Crystal & Functional & Remark & Result \\
\hline
amorphous Ge₀.₁₃Te₀.₃₇S₀.₅ & r²SCAN+rVV10 & a learned potential made the glass & harmonic heat capacity at 500 K 0.332 J/g·K; harmonic heat capacity at 600 K 0.336 J/g·K \\
amorphous Co₀.₈₂P₀.₁₈ & DFT-r2SCAN & a learned potential made the glass & harmonic heat capacity at 500 K 0.446 J/g·K; harmonic heat capacity at 600 K 0.451 J/g·K \\
amorphous Ta₀.₆₄Y₀.₃₁Ti₀.₀₅O₂.₁₆₅ & r²SCAN+rVV10 & a learned potential made the glass & harmonic heat capacity at 500 K 0.388 J/g·K; harmonic heat capacity at 600 K 0.402 J/g·K \\
amorphous Si₀.₆₂B₀.₃₁Al₀.₀₇O₁.₈₁ & r²SCAN+rVV10 & a learned potential made the glass & harmonic heat capacity at 100 K 0.284 J/g·K; harmonic heat capacity at 150 K 0.435 J/g·K; harmonic heat capacity at 200 K 0.565 J/g·K; harmonic heat capacity at 250 K 0.677 J/g·K; harmonic heat capacity at 300 K 0.773 J/g·K; harmonic heat capacity at 400 K 0.924 J/g·K \\
amorphous Fe₀.₈₈P₀.₁₂ & DFT-r2SCAN & a learned potential made the glass; some cells are partly ordered & harmonic heat capacity at 100 K 0.247 J/g·K; harmonic heat capacity at 150 K 0.338 J/g·K; harmonic heat capacity at 200 K 0.386 J/g·K; harmonic heat capacity at 250 K 0.413 J/g·K; harmonic heat capacity at 300 K 0.429 J/g·K; harmonic heat capacity at 400 K 0.446 J/g·K \\
amorphous Si-H (9 at.% H, balance Si, 2.364 g/cm3) & r²SCAN+rVV10 & a learned potential made the glass & harmonic heat capacity at 500 K 0.863 J/g·K; harmonic heat capacity at 600 K 0.889 J/g·K \\
amorphous Si73La27 oxide & r²SCAN+rVV10 & a learned potential made the glass & harmonic heat capacity at 500 K 0.663 J/g·K; harmonic heat capacity at 600 K 0.700 J/g·K \\
amorphous B₀.₅₇Ca₀.₁₈Si₀.₁₆Al₀.₀₉O₁.₄₉ & r²SCAN+rVV10 & a learned potential made the glass & harmonic heat capacity at 500 K 1.07 J/g·K; harmonic heat capacity at 600 K 1.14 J/g·K \\
amorphous C-H (47 at.% H, balance C, 1.506 g/cm3) & r²SCAN+rVV10 & a learned potential made the glass & harmonic heat capacity at 100 K 0.330 J/g·K; harmonic heat capacity at 150 K 0.529 J/g·K; harmonic heat capacity at 200 K 0.723 J/g·K; harmonic heat capacity at 250 K 0.921 J/g·K; harmonic heat capacity at 300 K 1.12 J/g·K; harmonic heat capacity at 400 K 1.50 J/g·K \\
amorphous Co₀.₄₅Fe₀.₂₁B₀.₃₄ & DFT-r2SCAN & a learned potential made the glass & harmonic heat capacity at 500 K 0.549 J/g·K; harmonic heat capacity at 600 K 0.563 J/g·K \\
amorphous Ge₀.₄₄Te₀.₂₁Se₀.₃₅ & r²SCAN+rVV10 & a learned potential made the glass & harmonic heat capacity at 500 K 0.284 J/g·K; harmonic heat capacity at 600 K 0.286 J/g·K \\
amorphous Ni53Ir29N13Si5 & DFT-r2SCAN & a learned potential made the glass & harmonic heat capacity at 500 K 0.264 J/g·K; harmonic heat capacity at 600 K 0.267 J/g·K \\
amorphous C-H-Si (28 at.% H and 14 at.% Si, balance C, 1.901 g/cm3) & r²SCAN+rVV10 & a learned potential made the glass & harmonic heat capacity at 100 K 0.231 J/g·K; harmonic heat capacity at 150 K 0.406 J/g·K; harmonic heat capacity at 200 K 0.578 J/g·K; harmonic heat capacity at 250 K 0.741 J/g·K; harmonic heat capacity at 300 K 0.892 J/g·K; harmonic heat capacity at 400 K 1.15 J/g·K \\
amorphous Co₀.₅₅Fe₀.₂₄B₀.₂₁ & DFT-r2SCAN & a learned potential made the glass & harmonic heat capacity at 100 K 0.225 J/g·K; harmonic heat capacity at 150 K 0.322 J/g·K; harmonic heat capacity at 200 K 0.381 J/g·K; harmonic heat capacity at 250 K 0.419 J/g·K; harmonic heat capacity at 300 K 0.443 J/g·K; harmonic heat capacity at 400 K 0.472 J/g·K \\
amorphous silicon magnesium barium aluminum oxynitride (Mg/(Si+Mg+Ba+Al) = 0.17, Ba/(Si+Mg+Ba+Al) = 0.11, Al/(Si+Mg+Ba+Al) = 0.1, N/(N+O) = 0.2) & r²SCAN+rVV10 & a learned potential made the glass & harmonic heat capacity at 500 K 0.808 J/g·K; harmonic heat capacity at 600 K 0.855 J/g·K \\
amorphous Al₀.₅₂B₀.₂₅Si₀.₂₃O₁.₆₁₅ & r²SCAN+rVV10 & a learned potential made the glass & harmonic heat capacity at 500 K 1.05 J/g·K; harmonic heat capacity at 600 K 1.11 J/g·K \\